First-principles data

formula  system  method  remark  result
H–Si(110) (one Si–H bond per top-layer atom)  surface Si atom (bonded to 3 Si, and to F of the adsorbate; level with the adsorbate-free surface's top heavy atom) beside reacted NF3 (split into F2HN (with H from the slab, with no bond to the surface) and F (on Si)), coverage = 0.80/nm2  HSE06 ΔSCF on r2SCAN+rVV10 geometries  other products may be lower  E_B(Si 2p3/2) (adsorbate-free surface E_vac = 0, calibrated to one experimental line) 105.21 eV; E_B(Si 2p3/2) − E_B(substrate Si 2p3/2) 1.25 eV
β-Si3N4(0001) with 6.0 Si-H and 6.0 NH per nm²  surface Si atom (bonded to 3 N, and to O of the adsorbate; 0.1 Å below the adsorbate-free surface's top heavy atom) beside reacted O3 (split into OH (with H from the slab, on Si), O (on Si) and O (on N)), coverage = 0.67/nm2  HSE06 ΔSCF on r2SCAN+rVV10 geometries  its lab check passed, but had no case like this; other products may be lower  E_B(Si 2p3/2) (adsorbate-free surface E_vac = 0, calibrated to one experimental line) 106.18 eV; E_B(Si 2p3/2) − E_B(substrate Si 2p3/2) 0.57 eV
hydroxylated monoclinic HfO2(-111), with 2.3 terminal OH, 2.3 bridging OH and 2.3 H2O per nm²  Si atom (in C4H12NSi; bonded to 2 H and N, and to O of the surface) of the adsorbed product of the step O-H* + SiH2(NEt2)2 → O-SiH2(NEt2)* + HNEt2, coverage 0.76 per nm²  PBEsol ΔSCF on r2SCAN+rVV10 geometries  its lab check passed, but had no case like this; the product may have lower forms  E_B(Si 2p3/2) (adsorbate-free surface E_vac = 0, calibrated to one experimental line) 105.78 eV
uncovered (100) face of Si0.5Ge0.5, reconstructed into asymmetric dimers with primitive (2×2) periodicity  Si atom (in Cl5Si2; bonded to 3 Cl and Si) of reacted Si2Cl6 (split into Cl5Si2 (on Ge) and Cl (on Si)), coverage = 0.82/nm2  HSE06 ΔSCF on r2SCAN+rVV10 geometries  its lab check passed, but had no case like this; one random arrangement of the alloy; other products may be lower  E_B(Si 2p3/2) (adsorbate-free surface E_vac = 0, calibrated to one experimental line) 107.90 eV; E_B(Si 2p3/2) − E_B(substrate Si 2p3/2) 3.68 eV
clean (0001) surface of α-quartz SiO2, reconstructed into siloxane bridges  surface Si atom (bonded to 3 O, and to N of the adsorbate; 0.1 Å below the adsorbate-free surface's top heavy atom) beside the adsorbed product of the step SiMe3(NMe2) → SiMe3* + NMe2*, coverage = 0.70/nm2  r2SCAN ΔSCF on r2SCAN+rVV10 geometries  its lab check passed, but had no case like this; the product may have lower forms  E_B(Si 2p3/2) (adsorbate-free surface E_vac = 0, calibrated to one experimental line) 108.34 eV; E_B(Si 2p3/2) − E_B(substrate Si 2p3/2) -0.64 eV; ΔBE_initial(Si 2p3/2) vs. substrate peak -0.33 eV; relaxation contribution to the Si 2p3/2 chemical shift with respect to the substrate peak -0.31 eV
clean Cu(100)  Si atom (bonded to 2 N and 2 C) of intact adsorbed SiMe2(NMe2)2, coverage = 0.99/nm2  RPBE ΔSCF on r2SCAN+rVV10 geometries  its lab check passed, but had no case like this; the hole is probably overscreened in this small cell  Si 2p3/2 core-level binding energy (CLBE, Fermi-level reference, aligned to one measured peak) 101.95 eV
bare (100) face of TiN  Si atom (bonded to 2 C and 2 Cl, and to N of the surface) of intact adsorbed SiMe2Cl2, coverage = 0.86/nm2  PBEsol ΔSCF on r2SCAN+rVV10 geometries  its lab check passed, but had no case like this; partly dissociated, with a bond stretched by over 18%; at best metastable, as a reacted form is lower  Si 2p3/2 core-level binding energy (CLBE, Fermi-level reference, aligned to one measured peak) 102.01 eV
bare C54-TiSi2(001)  surface Si atom (bonded to 3 Si and 4 Ti, and to C of the adsorbate; level with the adsorbate-free surface's top heavy atom) beside intact adsorbed HCHO, coverage 0.64 per nm²  RPBE ΔSCF on r2SCAN+rVV10 geometries  its lab check passed, but had no case like this; the thin slab distorts; the surface is metastable, as it has a lower form  Si 2p3/2 core-level binding energy (CLBE, Fermi-level reference, aligned to one measured peak) 99.37 eV; E_B(Si 2p3/2) − E_B(substrate Si 2p3/2) 0.29 eV